Relaxed structures from a DFT study of these cases:
- an O vacancy with added H near the interface of amorphous ZrO2 on amorphous SiO2
- an O vacancy near the interface of amorphous ZrO2 on amorphous SiO2

They can include metastable forms and reference structures, such as a clean host or a free molecule. Learned potentials proposed many of the starting structures, and made any amorphous part.

A periodic cell (HO149Si35Zr40, charge +1), relaxed in r2SCAN:
225
Lattice="11 0 0 0 11 0 0 0 24.5741" pbc="T T T"
Si 7.968 2.4 0.148
O 6.993 3.709 0.059
Zr 8.008 7.386 0.052
Zr 3.231 10.797 0.214
O 0.669 8.713 0.436
O 1.157 3.312 0.543
O 7.016 1.282 0.915
Zr 4.288 7.615 0.89
O 9.283 2.835 1.028
Zr 10.585 4.707 1.141
O 6.208 8.03 1.194
Zr 10.74 10.354 1.248
O 1.547 0.307 1.266
O 9.006 8.751 1.36
O 8.684 5.907 1.459
Zr 7.242 10.107 1.468
O 3.943 0.89 1.853
O 9.028 0.18 2.003
O 3.301 9.254 1.954
Zr 2.225 2.175 2.053
O 0.618 5.957 2.307
O 4.179 3.378 2.457
O 3.437 6.714 2.512
Zr 5.671 1.969 2.633
O 5.812 10.791 2.92
O 0.221 1.674 2.969
O 7.372 3.059 2.963
O 0.196 9.156 2.953
Zr 9.256 1.968 3.102
O 9.798 4.207 3.209
Zr 7.83 5.049 3.152
Zr 1.686 7.728 3.272
O 7.517 9.127 3.291
O 1.708 3.643 3.441
Zr 9.337 8.289 3.393
Zr 3.716 10.487 3.535
Zr 3.905 5.031 3.674
O 5.906 5.499 3.662
O 2.583 1.082 3.941
O 8.321 6.664 4.344
O 8.187 0.651 4.374
Zr 0.357 5.076 4.37
O 10.919 7.179 4.47
O 5.417 1.679 4.597
O 2.705 8.839 4.614
O 2.186 6.036 4.673
Zr 6.712 10.126 4.862
Zr 1.134 2.086 4.979
O 9.98 2.446 5.223
O 9.211 9.121 5.313
O 4.7 10.215 5.285
O 3.9 3.874 5.386
O 0.266 0.245 5.542
O 7.557 4.42 5.476
O 6.18 8.202 5.543
O 4.452 6.339 5.668
Zr 6.519 6.225 5.756
O 1.249 3.906 5.913
Zr 9.221 0.435 6.099
O 10.161 5.358 6.069
Zr 4.526 2.121 6.306
Zr 9.813 7.389 6.29
Zr 4.182 8.403 6.275
O 2.445 1.55 6.637
Zr 8.998 3.724 6.609
Zr 2.798 5.189 6.658
O 7.33 10.699 6.728
O 8.064 6.757 7.134
O 0.477 8.202 7.139
Zr 0.961 10.246 7.09
O 8.476 1.883 7.279
O 2.791 9.545 7.531
O 5.989 2.82 7.562
O 4.87 0.559 7.67
O 3.364 6.931 7.751
O 9.96 10.404 7.767
O 3.474 3.731 8.023
O 1.268 5.658 8.062
O 5.149 8.749 8.051
O 5.869 5.789 8.201
Zr 6.832 0.964 8.317
Zr 2.028 2.219 8.544
O 0.253 3.072 8.455
O 8.951 4.309 8.582
O 1.066 0.411 8.702
Zr 1.696 7.636 8.763
Zr 7.825 6.049 9.089
Zr 4.103 10.345 9.164
Zr 5.262 3.85 9.296
O 9.841 6.667 9.33
Zr 10.962 4.765 9.416
Zr 4.906 7.306 9.434
O 8.538 1.091 9.73
O 3.368 1.283 9.704
O 6.189 10.441 9.672
H 3.115 5.194 9.788
O 3.221 8.501 9.849
O 0.457 9.039 9.815
Zr 10.274 10.864 9.779
O 6.951 7.631 9.891
O 6.124 2.148 10.116
O 6.953 4.586 10.308
O 3.767 5.622 10.37
O 1.109 6.518 10.461
Zr 8.134 2.891 10.668
O 9.156 9.368 10.839
O 1.469 4.01 10.852
Zr 10.422 7.71 10.997
O 0.032 1.138 11.09
O 9.892 3.869 11.08
Zr 7.123 9.381 11.098
O 5.166 8.326 11.424
O 4.086 10.656 11.402
Zr 4.258 1.811 11.564
O 8.863 6.631 11.832
Zr 0.309 2.757 12.118
Zr 2.055 5.625 12.113
Si 4.252 9.332 12.316
O 7.267 10.874 12.359
O 8.113 2.345 12.546
O 2.489 2.123 12.575
O 0.582 7.07 12.758
O 5.591 1.81 13.023
O 2.872 8.767 12.968
O 7.229 8.15 13.1
Si 7.098 1.243 13.199
Si 8.343 6.959 13.303
O 0.957 4.454 13.509
O 3.445 6.064 13.459
O 5.176 9.682 13.633
Si 1.944 1.53 14.024
O 0.387 1.904 13.95
O 2.172 10.957 14.076
O 7.735 5.741 14.16
O 9.514 7.707 14.155
Si 0.094 7.432 14.288
Si 6.224 8.665 14.322
Si 2.282 9.401 14.359
O 7.483 0.971 14.748
O 0.836 8.785 14.704
Si 4.379 6.104 14.773
O 5.476 7.314 14.764
O 9.669 4.196 14.867
O 5.058 4.635 14.921
Si 0.242 4.611 14.999
O 2.808 2.229 15.171
O 0.4 6.212 15.281
Si 8.314 4.893 15.428
O 7.191 9.407 15.379
O 3.235 9.138 15.624
Si 7.774 10.867 15.873
O 7.22 3.858 16.027
Si 5.607 3.856 16.244
O 3.588 6.338 16.18
O 0.794 3.874 16.307
O 9.337 10.921 16.325
O 5.041 2.35 16.441
Si 3.495 1.906 16.598
O 8.715 5.931 16.609
O 3.258 0.373 16.986
O 0.44 1.334 17.102
Si 3.468 9.792 17.08
O 6.998 0.2 17.246
Si 1.045 2.807 17.503
O 4.983 9.594 17.522
Si 10.079 0.591 17.61
O 5.022 4.634 17.558
Si 4.328 6.106 17.61
O 2.648 2.74 17.701
O 5.599 7.075 17.832
Si 8.988 5.805 18.198
O 2.543 9.037 18.159
Si 6.245 10.223 18.267
O 9.223 1.734 18.4
O 8.964 4.26 18.61
O 10.348 6.566 18.609
O 10.335 10.461 18.743
O 3.254 6.482 18.759
O 7.121 8.949 18.754
O 0.339 3.232 18.898
Si 6.597 7.443 19.04
O 7.84 6.466 19.076
Si 9.759 3.024 19.231
Si 2.679 7.91 19.317
O 5.884 0.096 19.571
O 1.246 7.683 19.945
Si 10.718 7.238 20.034
Si 9.826 10.164 20.259
O 9.855 8.559 20.421
O 5.916 7.224 20.484
O 3.65 8.472 20.503
O 8.337 10.712 20.574
Si 6.898 0.412 20.786
O 9.513 2.888 20.83
O 7.068 2.003 20.928
O 10.5 6.146 21.225
O 10.818 10.932 21.297
Si 4.663 7.594 21.418
Si 8.191 2.811 21.762
O 3.845 6.296 21.923
O 7.627 4.278 22.126
O 6.186 10.875 22.13
O 1.012 7.524 22.736
O 5.294 8.442 22.663
Si 0.343 0.362 22.756
O 0.915 1.897 22.761
Si 10.642 6.596 22.78
O 2.486 4.141 22.946
O 5.084 4.22 22.917
Si 3.768 5.154 23.084
O 1.638 10.31 23.084
O 8.427 2.045 23.193
O 9.379 7.469 23.237
Si 6.057 9.748 23.246
Si 6.59 4.618 23.331
Si 1.885 2.828 23.686
O 6.718 6.152 23.739
Si 1.522 8.711 23.669
O 10.743 5.39 23.868
O 10.347 0.072 23.968
O 7.47 9.405 23.963
O 3.096 8.678 24.069
O 3.028 1.834 24.285
O 3.81 5.934 24.496
O 5.222 10.313 24.535

A periodic cell (HO149Si35Zr40, charge +1, net moment 2 μB), relaxed in r2SCAN:
225
Lattice="11 0 0 0 11 0 0 0 24.5741" pbc="T T T"
Zr 8.022 7.34 0.062
Si 7.968 2.298 0.195
O 6.989 3.618 0.151
Zr 3.25 10.721 0.205
O 1.168 3.258 0.516
O 0.668 8.628 0.452
O 7.021 1.171 0.947
Zr 4.299 7.535 0.882
O 9.3 2.738 1.038
Zr 10.593 4.63 1.117
O 6.216 8 1.245
O 1.56 0.219 1.276
O 8.707 5.722 1.271
Zr 10.759 10.273 1.293
O 8.97 8.621 1.46
Zr 7.243 10.016 1.536
O 3.961 0.814 1.826
O 3.341 9.182 1.921
Zr 2.24 2.11 2.025
O 9.044 0.087 2.051
O 0.539 5.941 2.336
O 4.161 3.278 2.473
O 3.394 6.611 2.469
Zr 5.651 1.88 2.657
O 7.37 2.929 2.947
Zr 7.78 4.93 2.927
O 0.227 1.609 2.952
O 0.199 9.074 2.994
O 5.785 10.723 2.961
Zr 9.266 1.884 3.127
O 9.755 4.146 3.171
Zr 1.665 7.622 3.256
O 1.701 3.615 3.395
O 7.563 9.195 3.424
O 5.85 5.412 3.493
Zr 3.703 10.409 3.529
Zr 9.334 8.279 3.551
Zr 3.835 4.944 3.678
O 2.592 1.035 3.879
O 8.219 6.578 4.061
Zr 0.289 5.024 4.364
O 8.244 0.591 4.474
O 2.781 8.723 4.537
O 5.464 1.598 4.65
O 10.921 7.139 4.612
O 2.154 5.974 4.654
Zr 1.123 2.035 4.944
Zr 6.657 10.183 4.961
O 9.967 2.407 5.195
O 7.421 4.342 5.342
O 3.792 3.769 5.415
O 6.107 8.202 5.424
O 4.617 10.231 5.36
Zr 6.548 6.226 5.468
O 9.224 8.993 5.52
O 0.28 0.177 5.55
O 4.474 6.211 5.625
O 1.176 3.867 5.88
O 10.014 5.259 5.983
Zr 9.288 0.333 6.18
Zr 4.146 8.266 6.19
Zr 4.401 2.004 6.286
O 2.398 1.374 6.486
Zr 8.855 3.674 6.461
Zr 9.99 7.322 6.5
Zr 2.696 5.075 6.696
O 7.388 10.632 6.824
O 7.997 6.679 6.989
O 8.479 1.85 7.246
Zr 1.321 10.724 7.222
O 0.351 8.613 7.257
O 2.763 9.373 7.434
O 5.869 2.882 7.554
O 0.903 5.957 7.71
O 4.8 0.665 7.809
O 3.276 6.824 7.771
O 5.1 8.71 7.949
O 10.462 0.05 8.041
O 3.276 3.744 8.151
O 5.728 5.707 8.284
Zr 6.86 1.038 8.368
O 0.548 3.162 8.499
O 8.939 4.287 8.504
Zr 1.612 7.762 8.618
Zr 7.692 6.07 8.939
O 2.191 0.43 9.046
Zr 4.101 10.184 9.048
Zr 5.175 3.826 9.196
O 9.722 6.804 9.158
Zr 10.923 4.842 9.258
Zr 4.802 7.328 9.457
Zr 2.02 2.377 9.571
O 6.208 10.468 9.636
O 8.588 0.999 9.768
O 6.923 7.657 9.847
O 3.109 8.437 9.855
O 0.412 9.131 9.948
Zr 10.285 10.942 10.008
O 6.206 2.167 10.171
O 6.894 4.61 10.239
Zr 8.182 3.024 10.301
O 1.03 6.445 10.314
O 3.866 2.674 10.395
O 0.347 1.483 10.832
O 3.899 5.609 10.788
O 9.819 4.174 10.931
Zr 10.324 7.703 10.901
O 1.382 3.926 10.981
Zr 7.018 9.363 11.031
O 9.081 9.428 10.954
O 4.089 10.653 11.345
H 4.513 5.652 11.539
O 5.119 8.275 11.518
Zr 4.92 1.551 11.784
O 8.786 6.715 11.838
Zr 1.967 5.616 12.039
O 6.938 0.152 12.168
Zr 10.826 2.886 12.244
O 8.803 2.123 12.339
Si 4.196 9.334 12.311
O 0.511 7.084 12.672
O 3.216 1.948 12.776
O 2.837 8.776 12.988
Si 7.525 1.373 13.08
O 6.246 2.379 13.051
O 7.187 8.257 13.116
Si 8.291 7.054 13.31
O 0.825 4.426 13.474
O 3.281 6.048 13.497
O 5.114 9.779 13.626
O 0.629 1.81 13.669
Si 2.189 1.533 13.939
O 7.684 5.832 14.174
Si 0.058 7.468 14.212
O 9.48 7.774 14.151
O 2.276 10.959 14.178
Si 6.138 8.725 14.316
Si 2.277 9.403 14.399
O 7.897 0.867 14.567
O 9.597 4.187 14.743
O 5.347 7.375 14.689
O 0.807 8.805 14.655
Si 4.266 6.141 14.771
O 4.993 4.694 14.907
Si 0.164 4.648 14.979
O 0.347 6.241 15.212
O 2.664 2.31 15.26
Si 8.257 4.895 15.379
O 7.136 9.437 15.372
O 3.167 9.111 15.703
Si 7.861 10.848 15.817
O 7.159 3.853 15.95
Si 5.549 3.897 16.215
O 3.52 6.364 16.2
O 0.654 3.907 16.305
O 4.952 2.407 16.447
O 9.37 10.798 16.412
Si 3.404 1.965 16.645
O 8.748 5.834 16.598
O 3.185 0.424 17.025
O 6.988 0.326 17.09
O 0.387 1.365 17.111
Si 3.448 9.847 17.116
O 4.998 9.714 17.438
Si 0.958 2.851 17.508
O 5.038 4.706 17.541
Si 4.313 6.164 17.607
Si 10.083 0.561 17.664
O 2.561 2.815 17.744
O 5.558 7.18 17.76
Si 6.279 10.335 18.148
Si 8.933 5.752 18.204
O 2.61 9.098 18.265
O 9.178 1.691 18.424
O 10.314 6.468 18.622
O 7.161 9.04 18.59
O 8.807 4.228 18.689
O 3.28 6.52 18.796
O 10.406 10.464 18.804
O 0.228 3.278 18.889
Si 6.588 7.561 18.941
O 7.787 6.528 18.979
Si 9.668 3.002 19.258
Si 2.673 7.926 19.381
O 5.942 0.162 19.485
O 1.201 7.671 19.895
Si 10.691 7.184 20.024
Si 9.832 10.112 20.284
O 5.918 7.41 20.397
O 9.808 8.5 20.391
O 3.57 8.434 20.644
O 8.348 10.69 20.555
Si 6.901 0.371 20.768
O 9.471 2.835 20.86
O 7.033 1.957 20.997
O 10.506 6.095 21.218
Si 4.691 7.559 21.431
O 10.806 10.831 21.36
Si 8.168 2.755 21.821
O 3.98 6.171 21.863
O 6.171 10.722 22.049
O 7.634 4.224 22.224
O 1.012 7.485 22.719
O 5.335 8.324 22.724
Si 0.34 0.294 22.803
O 0.906 1.829 22.762
Si 10.662 6.529 22.778
O 2.507 4.062 22.897
O 5.096 4.108 22.995
Si 3.792 5.073 23.06
O 1.639 10.249 23.117
O 8.404 1.96 23.231
O 9.383 7.38 23.24
Si 6.085 9.673 23.247
Si 6.586 4.542 23.43
Si 1.893 2.767 23.665
Si 1.526 8.644 23.685
O 10.813 5.321 23.846
O 6.673 6.078 23.844
O 10.349 0.01 24.02
O 7.495 9.358 23.983
O 3.103 8.602 24.064
O 3.023 1.769 24.28
O 3.769 5.887 24.449
O 5.23 10.269 24.499

A periodic cell (HO149Si35Zr40, charge +1), relaxed in r2SCAN:
225
Lattice="11 0 0 0 11 0 0 0 24.5741" pbc="T T T"
O 7.047 3.713 0.098
Zr 8.051 7.377 0.099
Si 8.012 2.398 0.202
Zr 3.285 10.774 0.255
O 0.766 8.702 0.503
O 1.22 3.305 0.565
O 7.054 1.274 0.948
Zr 4.336 7.587 0.923
O 9.32 2.829 1.098
Zr 10.629 4.674 1.176
O 6.25 8.012 1.237
O 1.594 0.296 1.306
Zr 10.786 10.348 1.293
O 9.044 8.75 1.391
O 8.726 5.894 1.508
Zr 7.264 10.098 1.488
O 3.982 0.874 1.903
O 9.057 0.159 2.037
O 3.35 9.241 1.971
Zr 2.257 2.159 2.095
O 0.644 5.944 2.334
O 4.2 3.359 2.516
O 3.456 6.686 2.526
Zr 5.691 1.954 2.73
O 0.238 1.627 3.007
O 7.399 3.037 3.018
O 0.214 9.15 2.996
O 5.842 10.784 2.969
Zr 9.276 1.935 3.143
Zr 7.871 5.025 3.19
O 9.826 4.182 3.26
Zr 1.694 7.706 3.273
O 7.53 9.1 3.308
Zr 9.353 8.277 3.417
O 1.703 3.622 3.458
Zr 3.731 10.471 3.566
Zr 3.925 5.026 3.713
O 5.936 5.467 3.701
O 2.594 1.063 3.992
O 8.179 0.615 4.409
Zr 0.373 5.066 4.397
O 8.343 6.647 4.381
O 10.928 7.167 4.492
O 2.726 8.806 4.613
O 5.382 1.691 4.684
O 2.199 6.031 4.693
Zr 6.723 10.074 4.893
Zr 1.139 2.049 5.029
O 9.988 2.373 5.25
O 9.21 9.115 5.34
O 4.719 10.178 5.298
O 3.876 3.86 5.419
O 7.606 4.396 5.534
O 0.28 0.194 5.622
O 6.178 8.158 5.557
O 4.466 6.291 5.688
Zr 6.529 6.179 5.771
O 1.249 3.906 5.907
Zr 9.219 0.392 6.122
O 10.17 5.346 6.118
Zr 9.815 7.361 6.306
Zr 4.169 8.368 6.262
Zr 4.456 2.141 6.398
O 2.408 1.569 6.712
Zr 9.057 3.656 6.656
Zr 2.776 5.166 6.687
O 7.316 10.65 6.785
O 8.052 6.778 7.161
O 0.484 8.126 7.194
Zr 0.936 10.178 7.173
O 8.409 1.841 7.269
O 2.821 9.619 7.486
O 4.871 0.523 7.665
O 5.939 2.832 7.693
O 3.263 6.968 7.685
O 9.918 10.369 7.809
O 3.43 3.663 8.038
O 1.25 5.556 8.116
O 5.12 8.735 8.056
O 0.072 3.022 8.186
O 5.847 5.715 8.185
Zr 6.796 0.924 8.321
Zr 1.875 2.233 8.647
O 8.841 4.243 8.616
O 1.052 0.377 8.785
Zr 1.643 7.478 8.86
Zr 7.823 6.05 9.079
Zr 4.015 10.323 9.11
Zr 5.161 3.962 9.309
Zr 10.864 4.642 9.362
O 9.839 6.532 9.369
Zr 4.88 7.308 9.464
O 3.416 1.334 9.693
O 8.424 1.103 9.765
O 3.18 8.448 9.837
O 0.422 8.952 9.787
O 6.068 10.465 9.764
Zr 10.178 10.764 9.81
O 6.921 7.602 9.925
O 3.906 5.602 10.176
O 5.934 2.253 10.267
O 6.898 4.62 10.31
O 1.465 3.58 10.466
O 1.125 6.291 10.624
Zr 8.028 2.908 10.701
O 9.072 9.286 10.799
O 9.872 3.762 11.049
O 10.926 0.987 11.14
Zr 10.413 7.667 11.077
H 3.987 3.593 11.181
Zr 7.059 9.352 11.157
O 5.112 8.302 11.454
O 3.875 10.566 11.46
Zr 4.25 1.611 11.587
Zr 2.53 5.127 11.639
O 8.925 6.639 12.041
Zr 0.271 2.644 12.08
O 7.351 10.885 12.339
Si 4.182 9.264 12.384
O 2.446 1.997 12.527
O 7.963 2.407 12.587
O 0.401 7.763 12.757
O 5.51 1.614 13.082
Si 7.075 1.198 13.228
O 1.015 4.391 13.195
O 3.509 5.876 13.191
O 7.256 8.205 13.171
O 2.93 8.647 13.195
Si 8.38 7.04 13.489
O 5.211 9.732 13.582
O 0.362 1.85 13.92
Si 1.916 1.456 14.007
O 2.127 10.885 14.102
O 7.704 5.845 14.333
Si 0.069 7.608 14.322
Si 6.165 8.671 14.34
O 9.461 7.785 14.45
O 9.663 4.183 14.47
Si 2.327 9.364 14.538
Si 4.336 6.032 14.576
O 5.361 7.309 14.606
Si 0.251 4.605 14.661
O 7.484 0.919 14.76
O 5.08 4.604 14.799
O 0.456 6.18 14.94
O 2.808 2.21 15.095
O 0.937 8.744 15.063
Si 8.402 4.769 15.336
O 7.044 9.393 15.488
O 3.385 9.281 15.752
O 7.233 3.799 15.937
O 3.478 6.283 15.945
Si 7.671 10.856 15.945
O 0.707 3.869 16.02
Si 5.616 3.905 16.17
O 4.957 2.45 16.479
O 9.216 10.899 16.452
Si 3.403 2.01 16.585
O 9.107 5.488 16.595
O 3.09 0.511 17.065
O 0.309 1.431 17.059
O 6.832 0.298 17.244
Si 3.361 9.941 17.229
Si 0.899 2.943 17.328
O 5.085 4.827 17.414
Si 4.215 6.211 17.4
O 2.504 2.922 17.58
O 5.332 7.36 17.638
Si 10.007 0.653 17.66
O 4.772 9.849 17.925
Si 8.933 5.729 18.176
O 2.364 9.093 18.172
O 9.149 1.804 18.448
Si 6.175 10.397 18.393
O 3.11 6.5 18.548
O 7.628 6.569 18.451
O 0.164 3.471 18.678
O 10.21 6.55 18.703
O 7.03 9.063 18.741
Si 6.448 7.551 18.797
O 10.357 10.563 18.806
O 8.714 4.337 18.954
Si 2.598 7.893 19.246
Si 9.688 3.105 19.268
O 5.979 0.287 19.705
O 1.213 7.608 19.955
Si 10.673 7.229 20.084
O 5.901 7.162 20.276
Si 9.877 10.197 20.314
O 3.632 8.393 20.408
O 9.861 8.589 20.445
O 8.405 10.76 20.67
Si 7.004 0.521 20.91
O 9.671 2.88 20.887
O 7.201 2.107 21.033
O 10.478 6.156 21.294
Si 4.714 7.573 21.297
O 10.911 10.906 21.349
Si 8.361 2.87 21.849
O 3.946 6.285 21.908
O 7.81 4.34 22.225
O 6.289 10.989 22.252
O 5.385 8.505 22.469
Si 0.423 0.347 22.805
O 0.997 1.88 22.803
Si 10.682 6.594 22.84
O 1.062 7.504 22.784
O 5.196 4.218 22.89
O 2.589 4.119 22.966
Si 3.872 5.145 23.072
O 1.713 10.29 23.142
Si 6.107 9.743 23.23
O 8.556 2.074 23.268
O 9.447 7.491 23.316
Si 6.683 4.63 23.363
Si 1.97 2.818 23.718
Si 1.595 8.683 23.716
O 6.755 6.169 23.77
O 10.78 5.375 23.914
O 10.415 0.052 24.008
O 7.497 9.366 23.982
O 3.178 8.635 24.079
O 3.097 1.816 24.331
O 3.905 5.915 24.491
O 5.257 10.247 24.543

A periodic cell (HO149Si35Zr40, charge +3), relaxed in r2SCAN:
225
Lattice="11 0 0 0 11 0 0 0 24.5741" pbc="T T T"
Si 8.025 2.328 0.212
O 7.094 3.711 0.253
Zr 3.22 10.714 0.281
O 0.653 8.626 0.383
O 1.225 3.246 0.539
Zr 4.338 7.551 0.886
O 7.044 1.214 0.955
O 9.343 2.755 1.082
Zr 10.712 4.697 1.062
O 8.851 5.781 1.113
O 6.252 8.025 1.248
Zr 10.735 10.243 1.218
O 1.516 0.25 1.369
O 9.002 8.663 1.404
Zr 7.25 10.009 1.52
O 3.914 0.8 1.949
O 3.298 9.167 2.019
O 9.08 0.122 2.075
Zr 2.233 2.14 2.088
O 0.588 5.998 2.331
O 4.194 3.272 2.42
O 3.46 6.613 2.495
Zr 5.683 1.879 2.623
Zr 7.825 4.912 2.624
O 7.411 2.953 3.014
O 0.234 9.069 2.96
O 5.815 10.704 2.97
O 0.269 1.713 3.121
O 9.761 4.193 3.145
Zr 9.274 1.902 3.167
Zr 1.763 7.68 3.275
O 1.782 3.708 3.371
O 7.596 9.154 3.393
O 5.93 5.338 3.45
Zr 9.396 8.262 3.507
Zr 3.844 4.904 3.631
Zr 3.725 10.425 3.613
O 8.252 6.481 3.904
O 2.712 1.118 4.18
Zr 0.261 5.088 4.338
O 8.287 0.586 4.52
O 5.528 1.621 4.596
O 10.945 7.162 4.608
O 2.825 8.754 4.641
O 2.183 5.999 4.654
Zr 6.745 10.173 4.923
Zr 1.085 2.092 5.042
Zr 6.611 6.244 5.266
O 9.834 2.461 5.377
O 3.77 3.732 5.384
O 4.695 10.296 5.418
O 9.187 8.94 5.472
O 0.206 0.254 5.612
O 4.557 6.241 5.596
O 6.193 8.249 5.554
O 1.135 3.932 5.842
O 7.236 4.445 5.868
O 9.971 5.321 6.001
Zr 4.304 1.879 6.133
Zr 9.232 0.577 6.319
Zr 4.263 8.316 6.334
Zr 9.986 7.38 6.497
Zr 2.737 5.18 6.578
Zr 8.836 3.811 6.705
O 2.231 1.501 6.794
O 7.331 10.803 6.841
O 8.067 6.837 7.141
Zr 1.215 10.578 7.214
O 0.446 8.532 7.269
O 5.648 2.744 7.477
O 2.788 9.389 7.497
O 8.477 1.974 7.674
O 1.061 5.829 7.723
O 4.582 0.574 7.799
O 3.408 6.812 7.758
O 10.325 10.819 8.004
O 3.264 3.795 8.062
O 5.091 8.73 8.172
Zr 6.601 0.989 8.357
O 0.295 3.051 8.368
O 8.889 4.399 8.738
Zr 1.666 7.62 8.669
O 6.06 5.574 8.859
Zr 2.056 2.359 8.952
O 1.91 0.316 9.116
Zr 5.079 3.835 9.14
Zr 7.985 6.358 9.075
O 10.009 6.816 9.149
Zr 3.918 10.232 9.21
Zr 0.025 4.788 9.318
Zr 4.878 7.266 9.655
O 8.306 0.401 9.806
O 6.681 2.701 9.815
O 5.882 10.7 9.776
O 6.931 7.836 9.857
O 3.135 8.38 9.896
O 0.547 8.961 10.045
Zr 10.287 10.618 9.977
O 3.904 2.353 10.145
Zr 8.663 2.524 10.232
O 1.167 6.293 10.315
O 3.955 5.553 10.457
O 1.521 3.702 10.647
O 10.598 1.417 10.745
Zr 7.186 9.644 10.943
O 9.963 3.989 10.982
O 9.215 9.182 10.957
Zr 10.547 7.549 11.107
O 5.107 8.584 11.369
O 8.681 6.472 11.458
O 3.856 10.828 11.458
Zr 2.481 5.452 11.91
Zr 4.007 1.857 12.058
O 8.308 2.284 12.195
Zr 0.179 2.816 12.153
Si 4.191 9.505 12.357
O 7.357 10.865 12.428
O 2.001 1.609 12.572
O 3.671 3.826 12.62
O 0.898 6.893 12.614
O 5.764 1.883 12.922
O 7.252 8.2 12.9
Si 8.312 6.953 12.965
O 2.807 9.036 13.042
Si 7.296 1.34 13.075
H 4.205 4.115 13.398
O 0.934 4.32 13.402
O 3.479 6.402 13.375
O 9.741 7.66 13.423
O 5.21 9.815 13.598
O 0.015 1.976 14.003
O 7.808 5.869 14.026
Si 1.468 1.305 14.118
Si 0.203 7.196 14.059
Si 6.337 8.799 14.177
O 1.308 10.75 14.348
Si 2.112 9.378 14.473
O 7.713 1.159 14.634
O 9.498 4.051 14.666
Si 4.385 6.375 14.701
O 5.585 7.476 14.714
Si 0.084 4.405 14.833
O 4.938 4.821 14.76
O 0.944 8.354 14.833
O 2.647 1.908 15.041
O 0.1 6.007 15.092
O 7.362 9.551 15.165
Si 8.268 4.912 15.28
O 3.203 9.416 15.631
Si 7.897 0 15.747
O 7.085 3.943 15.803
O 4.888 2.481 16.143
Si 5.493 3.975 16.064
O 3.616 6.579 16.116
O 0.597 3.77 16.203
O 9.424 10.965 16.297
Si 3.405 1.94 16.494
O 8.708 5.846 16.525
O 7.047 0.301 17.087
Si 3.539 9.92 17.125
O 3.341 0.508 17.19
O 0.496 1.305 17.164
O 4.963 4.736 17.395
O 5.09 9.679 17.377
Si 0.984 2.84 17.468
O 2.598 2.911 17.503
Si 4.312 6.221 17.55
Si 10.116 0.573 17.637
O 5.574 7.167 17.84
Si 8.96 5.766 18.125
Si 6.347 10.305 18.136
O 2.692 9.11 18.219
O 9.251 1.71 18.427
O 10.329 6.515 18.539
O 8.896 4.238 18.607
O 7.22 9.014 18.608
O 3.234 6.507 18.714
O 10.337 10.419 18.749
O 0.309 3.288 18.869
O 7.821 6.486 18.971
Si 6.643 7.541 18.979
Si 9.737 3.033 19.237
Si 2.696 7.929 19.327
O 5.992 0.142 19.469
O 1.208 7.749 19.827
Si 10.714 7.209 19.949
Si 9.834 10.105 20.262
O 9.815 8.494 20.391
O 6.012 7.416 20.462
O 3.609 8.374 20.605
O 8.368 10.693 20.616
Si 6.917 0.383 20.768
O 9.498 2.893 20.844
O 7.066 1.971 21.003
O 10.594 6.095 21.142
O 10.856 10.833 21.311
Si 4.734 7.548 21.429
Si 8.2 2.785 21.809
O 4.062 6.144 21.888
O 6.143 10.771 22.055
O 7.671 4.248 22.259
Si 10.771 6.524 22.694
O 1.107 7.496 22.655
O 5.308 8.357 22.743
Si 0.381 0.303 22.753
O 0.968 1.833 22.759
O 2.585 4.04 22.939
O 5.161 4.095 23.098
Si 3.857 5.065 23.093
O 1.68 10.268 23.122
O 8.43 2.012 23.247
O 9.479 7.362 23.174
Si 6.048 9.718 23.243
Si 6.648 4.576 23.473
Si 1.561 8.653 23.648
Si 1.955 2.745 23.68
O 10.956 5.335 23.789
O 6.711 6.119 23.866
O 10.378 0.033 23.973
O 7.483 9.406 23.958
O 3.113 8.627 24.126
O 3.053 1.732 24.339
O 3.812 5.906 24.474
Zr 8.093 7.417 24.513
O 5.216 10.29 24.539
